DFT results

formula	symmetry	method	remark	energy of formation [eV/atom]	measured
kagome Sn2Fe3	-	r2SCAN+rVV10	-	0.0	-
cadmium chloride	R-3m	r2SCAN+D4	-	-1.4	formation enthalpy -391.5 kJ/mol (298 K)
Hf2Au	I4/mmm	AM05	-	-0.4	-
thallium lead iodide	Cmcm	vdW-DF3-opt2	-	-0.6	-
211 MAX phase AlNb2C	-	DFT-PBEsol	-	-0.6	-
monoclinic silver orthovanadate	-	LAK	-	-1.4	-
rock-salt ZrN	Fm-3m	DFT (r2SCAN)	-	-1.9	formation enthalpy -87 kcal/mol, or -1.89 eV/atom (298 K)
rock salt europium telluride	-	DFT (r2SCAN)	-	-2.0	formation enthalpy -389.9 kJ/mol, or -2.021 eV/atom
AlB2-type CrB2	P6/mmm	DFT (r2SCAN)	-	-0.4	formation enthalpy -30 kcal/mol (298 K)
Sn3CdCs2Se8	P2_12_12_1	BLYP	it relaxed far from the starting structure	-0.7	-
cubic double perovskite barium zinc tungstate	-	rVV10	-	-2.7	-
NbCuCs2Se4	Fddd	vdW-DF-cx	-	-1.0	-